Calculated properties

When MnS2 [R-3m] (+1.2% biaxial strain in the (0001) plane) is calculated with r²SCAN, the maximum spin magnetic moment on a single atom is 3.157 μB. Measurements on unstrained MnS2 (Pa-3) find an ordered moment of 5 μB (for Mn, 4.2 K).